First-principles data

In experiments on GaAs (F-43m), the electronic permittivity is 10.9 (used at 9-11 um). Calculations on wurtzite gallium monoarsenide (gap: HSE06, wavelength: 589, thickness: 500) with r²SCAN with independent particles and HSE06's gap yield a high-frequency dielectric constant ε_∞ in the independent-particle approximation of 10.26.

With r²SCAN+rVV10 with independent particles and HSE06's gap, we obtain for RbLa2CuS6 in C2/m (gap: HSE06, wavelength: 589, thickness: 500) a high-frequency dielectric constant ε_∞ in the independent-particle approximation of 5.75.

Calculations on β-cadmium(II) oxalate (gap: HSE06, wavelength: 589, thickness: 500) with r²SCAN with independent particles and HSE06's gap yield a high-frequency dielectric constant ε_∞ in the independent-particle approximation of 2.95.

With r²SCAN+rVV10 with independent particles and r²SCAN+rVV10's gap, we obtain for AgCoS2 in R-3m (gap: own, wavelength: 2000, thickness: 500) a high-frequency dielectric constant ε_∞ in the independent-particle approximation of 13.53.

Calculations on PtC2O2Cl2 in Cmcm (gap: HSE06, wavelength: 589, thickness: 500) with r²SCAN+D4 with independent particles and HSE06's gap yield a high-frequency dielectric constant ε_∞ in the independent-particle approximation of 3.16.

In the lab, MgS (rock salt, Fm-3m) shows an electronic permittivity of 5.1. With r²SCAN with independent particles and HSE06's gap, we obtain for wurtzite magnesium monosulfide (gap: HSE06, wavelength: 589, thickness: 500) a high-frequency dielectric constant ε_∞ in the independent-particle approximation of 3.87.

With r²SCAN+U with independent particles and HSE06's gap, we obtain for FeVO3 in R-3 (gap: HSE06, wavelength: 589, thickness: 500) a high-frequency dielectric constant ε_∞ in the independent-particle approximation of 6.75.

With r²SCAN with independent particles and HSE06's gap, we obtain for magnesium silicofluoride (MgSiF6) in R-3 (gap: HSE06, wavelength: 157, thickness: 500) a high-frequency dielectric constant ε_∞ in the independent-particle approximation of 1.85.

Calculations on Na3LuSnO5 in C2/m (gap: HSE06, wavelength: 589, thickness: 500) with r²SCAN with independent particles and HSE06's gap yield a high-frequency dielectric constant ε_∞ in the independent-particle approximation of 3.21.

Calculations on LiAuS in Cmme (gap: HSE06, wavelength: 589, thickness: 500) with r²SCAN+rVV10 with independent particles and HSE06's gap yield a high-frequency dielectric constant ε_∞ in the independent-particle approximation of 6.28.

With r²SCAN+D4 with independent particles and HSE06's gap, we obtain for diarsenic trioxide (As2O3) in Fdd2 (gap: HSE06, wavelength: 589, thickness: 500) a high-frequency dielectric constant ε_∞ in the independent-particle approximation of 3.30.

Calculations on Tl2Cu2SnS4 in Ibam (gap: HSE06, wavelength: 589, thickness: 500) with r²SCAN with independent particles and HSE06's gap yield a high-frequency dielectric constant ε_∞ in the independent-particle approximation of 8.17.

With r²SCAN+rVV10 with independent particles and HSE06's gap, we obtain for BaAg2SiSe4 in I222 (gap: HSE06, wavelength: 589, thickness: 500) a high-frequency dielectric constant ε_∞ in the independent-particle approximation of 6.55.

With r²SCAN with independent particles and HSE06's gap, we obtain for Rb2LiIrF6 in Fm-3m (gap: HSE06, wavelength: 589, thickness: 500) a high-frequency dielectric constant ε_∞ in the independent-particle approximation of 2.49.

With r²SCAN+U with independent particles and HSE06's gap, we obtain for K2FeAuF6 in Fm-3m (gap: HSE06, wavelength: 589, thickness: 500) a high-frequency dielectric constant ε_∞ in the independent-particle approximation of 2.73.

Calculations on Al3CrO6 in R3 (gap: HSE06, wavelength: 589, thickness: 500) with r²SCAN+U with independent particles and HSE06's gap yield a high-frequency dielectric constant ε_∞ in the independent-particle approximation of 3.35.

With r²SCAN with independent particles and HSE06's gap, we obtain for TlHg2GaSe4 in I222 (gap: HSE06, wavelength: 589, thickness: 500) a high-frequency dielectric constant ε_∞ in the independent-particle approximation of 7.05.

With r²SCAN with independent particles and HSE06's gap, we obtain for La2Hf4O11 in Cm (gap: HSE06, wavelength: 589, thickness: 500) a high-frequency dielectric constant ε_∞ in the independent-particle approximation of 4.22.

Calculations on SnP7 in R-3 (gap: HSE06, wavelength: 589, thickness: 500) with r²SCAN with independent particles and HSE06's gap yield a high-frequency dielectric constant ε_∞ in the independent-particle approximation of 7.87.

With r²SCAN with independent particles and HSE06's gap, we obtain for elpasolite K2NaAlH6 (gap: HSE06, wavelength: 589, thickness: 500) a high-frequency dielectric constant ε_∞ in the independent-particle approximation of 2.98.

With r²SCAN with independent particles and HSE06's gap, we obtain for GePO2F5 in C2 (gap: HSE06, wavelength: 589, thickness: 500) a high-frequency dielectric constant ε_∞ in the independent-particle approximation of 1.99.

With r²SCAN+U with independent particles and HSE06's gap, we obtain for NaMgFeF6 in P-31c (gap: HSE06, wavelength: 589, thickness: 500) a high-frequency dielectric constant ε_∞ in the independent-particle approximation of 2.15.

With r²SCAN+rVV10 with independent particles and HSE06's gap, we obtain for rubidium tetrabromoaurate(III) (RbAuBr4) in P21/c (gap: HSE06, wavelength: 589, thickness: 500) a high-frequency dielectric constant ε_∞ in the independent-particle approximation of 4.62.

With r²SCAN+rVV10 with independent particles and HSE06's gap, we obtain for SrPb2(PF6)F5 in P1 (gap: HSE06, wavelength: 589, thickness: 500) a high-frequency dielectric constant ε_∞ in the independent-particle approximation of 2.59.